Calculations on a Ga atom (bonded to 4 O; 3.54 Å from the defect) at an O vacancy (charge 0; the missing O was bonded to 1 In, 1 Ga and 2 Zn; nearest metals Ga at 1.6 Å, Zn at 1.9 Å, Zn at 2.5 Å, In at 2.5 Å and Ga at 3.5 Å) in a-InGaZnO4 (cooling rate 3 K/ps) with r2SCAN meta-GGA (remark: such values missed their lab check; a learned potential made the glass) yield a quadrupole coupling C_Q of ⁷¹Ga of 11.8 MHz and a field-gradient asymmetry η of 0.33.
Calculations on a Ga atom (bonded to 4 O; 3.94 Å from the defect) at an O vacancy (charge 0; the missing O was bonded to 1 In and 2 Ga; nearest metals In at 1.5 Å, Ga at 1.8 Å, Ga at 2.5 Å, Ga at 3.4 Å and Ga at 3.7 Å) in amorphous In-Ga oxide (In:Ga = 1:5) with HSE06 on r2SCAN geometries (remark: such values missed their lab check; a learned potential made the glass) yield a quadrupole coupling C_Q of ⁷¹Ga of 14.6 MHz.
With r2SCAN meta-GGA, we obtain for a Ga atom (bonded to 4 O at 1.83 to 1.89 Å) in Ga2O3 in the amorphous state (pristine, quenched model 4) (remark: such values missed their lab check; a learned potential made the glass; the sign means little, as η is near 1) a quadrupole coupling C_Q of ⁷¹Ga of 10.4 MHz and a field-gradient asymmetry η of 0.90.
With r2SCAN meta-GGA, we obtain for a Ga atom (bonded to 4 O at 1.83 to 1.87 Å) in amorphous In-Ga oxide (In:Ga = 1:1) (defect-free, quenched sample 4) (remark: such values missed their lab check; a learned potential made the glass) a quadrupole coupling C_Q of ⁷¹Ga of 9.0 MHz and a field-gradient asymmetry η of 0.82.